Simulation summary

Task: estimate the rev-vdW-DF2 result for PtSe₂ under PtSSe (S-Pt-Se from the bottom), AbC AcB-stacked bilayer (atomic planes listed from the bottom, A/B/C for anions, layers strained to share one in-plane unit cell) (remark: not checked against measurements).
Answer: valence-band maximum (VBM) vs. vacuum above the slab -4.950 eV and vacuum-aligned CBM (top-side vacuum reference) -4.455 eV

Q: What does DFT (PBEsol) give for layered hexagonal (held flat) GaN with Be on 8.33% of the cation sites and Ti on 8.33% of the cation sites (stress-free, one quasi-random Ga40Be4Ti4N48 cell) (remark: the same calculation in HSE06 missed its lab check)?
A: The computed band-gap energy (counting any defect levels) is 1.6 eV.

Q: What does binary-encounter-Bethe (BEB) theory on G0W0 levels//ωB97X-D3(BJ) give for gaseous GeH2(PMe3) (name: dihydrido(trimethylphosphine)germanium) (remark: not checked against measurements)?
A: The electron-impact total ionization cross section (TICS) at 8 eV is 0.170 Å², the electron-impact total ionization cross section (TICS) at 10 eV is 1.04 Å², the electron-impact total ionization cross section (TICS) at 12 eV is 2.47 Å², the electron-impact total ionization cross section (TICS) at 15 eV is 4.69 Å², the electron-impact total ionization cross section (TICS) at 20 eV is 9.12 Å² and the electron-impact total ionization cross section (TICS) at 30 eV is 14.8 Å².

Task: estimate the r²SCAN+rVV10//rev-vdW-DF2 result for the reaction Rh(acac)3* → Rh(CH₃C(O)CHC(CH₂)O)(acac)2* + H* on Rh(211) predosed with 5.6 CO per nm² (1.78 nm² cell, acac: acetylacetonate) (remark: the same calculation in rev-vdW-DF2 missed its lab check on clean surfaces' barriers; any barrier to entering the layer is left out; the slab's lower magnetic state isn't used).
Answer: saddle-point energy with respect to the gaseous reactant -2.82 eV

Task: estimate the r2SCAN meta-GGA result for O₂Ti (#141) (anatase-type lattice, tensile strain along [110] under uniaxial stress, other stresses relaxed) (remark: past the first instability in r2SCAN).
Answer: length of the most stretched Ti–O bond at 7.5% tensile strain 1.970 Å, length of the most stretched Ti–O bond at 10% tensile strain 1.985 Å, length of the most stretched Ti–O bond at 12.5% tensile strain 2.002 Å, length of the most stretched Ti–O bond at 15% tensile strain 2.020 Å, length of the most stretched Ti–O bond at 17.5% tensile strain 2.040 Å and length of the most stretched Ti–O bond at 20% tensile strain 2.061 Å

Q: What does rev-vdW-DF2//r²SCAN+rVV10 give for the reaction Br(g) → Br(surface) on initially clean W(110) after adsorption of 4.7 Br atoms per nm² (periodic surface cell, 0.85 nm² in area) (remark: r2SCAN+rVV10 missed its lab check)?
A: The mean reaction energy between zero coverage and this coverage is -3.87 eV.

Q: What does r²SCAN ΔSCF give for an antimony dopant on a germanium site neighboring an arsenic dopant on a germanium site in argutite (GeO₂) (charge 0, atom: O with 1 Ge at 1.83 Å, 1 Sb at 1.91 Å and 1 As at 2.14 Å, 1.9 Å from the defect) (remark: such values missed their lab check)?
A: The E_B(O 1s) − E_B(O 1s, perfect crystal) is -0.64 eV, the initial-state term of ΔE_B(O 1s) (defective minus perfect crystal) is -0.37 eV and the final-state term of the O 1s CLS (referenced to the defect-free bulk) is -0.27 eV.

Task: estimate the r²SCAN+rVV10//rev-vdW-DF2 result for COH adsorbed on Si-terminated ZrSi2(021) (axes c < a < b) (remark: the same calculation in rev-vdW-DF2 missed its lab check).
Answer: E_f [CH₄(g)/H₂O(g)/H₂(g) reference] 2.10 eV